First-principles data

Within DFT (r2SCAN), LiSi2N3 in No. 36 (remark: with a line 99% as strong at 850 cm⁻¹) is found to have a ν of the strongest IR band within 770–1250 cm⁻¹ of 813 cm⁻¹. Within DFT (r2SCAN), SnY2SbTe2 in No. 115 is found to have a ρ(300 K) of 41.8 μΩ-cm. Within hybrid DFT (HSE06), MgBeGeSe4 in I-4 is found to have a calculated Eg^dir of 3.07 eV. Sn4CdCs2 in No. 44 was studied in r²SCAN+rVV10, where its net spin moment equals 0.00 μB/atom. Within hybrid DFT (HSE06), LuLi3F6 in No. 12 is found to have a calculated Eg^dir of 9.62 eV. Within the Wannier-Mott model (on r²SCAN's masses and permittivity), rock-salt TlCl is found to have an a_exc (Wannier-Mott) of 11.6 angstrom and a Wannier-Mott exciton binding energy of 0.148 eV. Sc3Be8P8 in P-3m1 was studied in DFT (r2SCAN), where its atomic volume equals 14.5 Å^3/atom. Na2NO3I in No. 155 was studied in DFT (r2SCAN), where its formation enthalpy equals -1.11 eV atom⁻¹. Within hybrid DFT (HSE06), TaErO4 in No. 141 (remark: 4f levels left out) is found to have a calculated E_gap of 6.05 eV. Within r²SCAN+rVV10, NbSr3Sb3O in No. 62 is found to have an atomic volume of 32.2 Å^3/atom. Within the Bethe-Salpeter equation (on r²SCAN's bands), PtP2S7 in C2 is found to have a lowest singlet exciton binding energy from the Bethe–Salpeter equation of 0.525 eV and a singlet–triplet energy gap ΔEST of 174.2 meV. Within DFT (r2SCAN), NaZnP in Pnma is found to have a me* of 0.46 m₀. NaBH4 in P42/nmc was studied in DFT (r2SCAN), where its atomic volume equals 8.9 Å^3/atom. Within DFT (r2SCAN), ScMgRhPt in P42/mmc is found to have a ρ(300 K) of 7.7 μΩ-cm. PdNiAc2 in No. 51 was studied in DFT (r2SCAN), where its crystal density equals 9.56 g/cm³, its cohesive energy equals 4.45 eV atom⁻¹ and its density of states at the Fermi energy equals 0.685 per eV per atom. Sc2BC2 in No. 139 was studied in r²SCAN, from the Fermi surface, where its ⟨ωp⟩ equals 3.91 eV. Within phonons alone in PBEsol, at 300 K, InRuY2 in No. 123 is found to have an electron λ_mfp(300 K) of 8.6 nm. NbRbB2O6 in No. 31 was studied in DFT (r2SCAN), where its effective hole mass mh* along the direction of largest mass equals 3.24 m₀, its VB1–VB2 splitting at the VBM equals 0.02 eV, its smallest splitting between the lowest and next conduction bands near the conduction band minimum equals 0.23 eV, its minimum energy spacing between the highest and second-highest valence bands near the band edge equals 0.00 eV, its magnitude of the exchange splitting of the conduction band edge equals 0.00 eV and its depth of the highest opposite-spin valence state below the valence band maximum equals 0.00 eV. Within DFT (r2SCAN), half-Heusler IrHfSb (temperature: 300) is found to have a maximum directional lattice thermal conductivity at 300 K from the Boltzmann transport equation with r2SCAN of 22.31 W/m·K, a worst-direction phonon thermal conductivity kph at 300 K (Boltzmann transport, r2SCAN) of 22.31 W/m·K, a lattice thermal conductivity anisotropy ratio κ_max/κ_min at 300 K (BTE, r2SCAN) of 1.00, a r2SCAN-BTE orientationally averaged lattice thermal conductivity at 300 K in the isotopically pure limit of 22.79 W/m·K, a mean relative phonon linewidth at 300 K (BTE, r2SCAN) of 0.3 % and a proportion of κL due to wave-like phonon tunnelling at 300 K (Boltzmann equation, r2SCAN) of 0.0 %. Within derived from perturbation theory for the dielectric response (r²SCAN), AuBiO2 in No. 15 is found to have an in-plane birefringence of 0.546. Within an independent-particle absorption spectrum (r²SCAN, shifted to HSE06's gap), BaTeO3 in No. 11 is found to have an optical birefringence at 589 nm of 0.170, a n(589 nm) of 1.99 and a calculated optical absorption edge minus bandgap of 0.01 eV. Within hybrid DFT (HSE06), KOH in No. 14 is found to have a calculated E_gap of 5.48 eV. InHgRh3S2 in No. 166 was studied in derived from ABINIT (r²SCAN) and from Eliashberg theory (on PBEsol's linear response), where its thermodynamic critical field μ₀H_c(T = 0 K) equals 3 mT. UHg2O4 in No. 10 was studied in hybrid DFT (HSE06), where its calculated E_gap equals 2.99 eV.